intermetallic FePtCu (Imm2, #44), neutral vacant Pt site (Va_Pt), 27-atom simulation cell, with respect to the elemental phases / SevenNet-l3i5 (machine-learned potential) (remark: doubtful: it relaxed to a cell whose proportions differ from the given one's by over 8%) / formation energy: 1.56 eV
intermetallic Rh2Co5 (R-3m, #166) / PBEsol / density of states within about 0.4 eV of the Fermi level: 1.303 states/eV per atom / spin polarisation near the Fermi level: -32.50 % / largest spin moment on one atom: 1.793 μB
BaPtPdIn2 (P4/nmm), (100) surface, 9.5 Å film / MS0 / theoretical band gap: 0.00 eV
HfFe5 (F-43m), neutral C interstitial, 24-atom cell, Fe-rich / MACE-MPA-0 (machine-learned potential) / formation energy: 0.69 eV
intermetallic Ca2Au2Cu (Immm, #71) / PBEsol / volume: 21.6 Å³/atom
intermetallic Y2ScRh3 (P4/mmm, #123) / WC (remark: doubtful) / density of states within about 0.2 eV of the Fermi level: 0.399 states/eV per atom
Ga3InP3As (R3m, #160), (11-20) slab, film thickness 5.9 Å / r2SCAN+D4 / theoretical smallest direct gap: 0.842 eV
VCs3O2S2 (Imm2, #44), (1 0 0) slab, film thickness 13.0 Å / HISS / theoretical smallest direct gap: 3.689 eV
scandium aluminum nitride ScAl5N6 (P31m, #157) / PBEsol / theoretical smallest direct gap: 3.828 eV
intermetallic Sc2Pd2Pb (P4/mbm, #127) / LDA (remark: doubtful: it includes the strain energy of another functional's geometry) / formation energy: -0.82 eV/atom
Mo3S4 (R-3), Se substituting for S (3-fold site), 1 in 16 / TASK / theoretical widest gap near the Fermi level: 0.575 eV / theoretical gap between filled and empty levels: 0.000 eV [experimental value: undoped Mo3S4 (Mo6PbS8 type, R-3): band gap 0 eV (a metal, no gap)]
intermetallic Co4Ga3Al (P4/mmm, #123), (1 1 0) slab, film thickness 4.0 Å / LDA / density of states within about 0.2 eV of the Fermi level: 1.535 states/eV per atom / spin polarisation near the Fermi level: -57.43 % / largest spin moment on one atom: 0.656 μB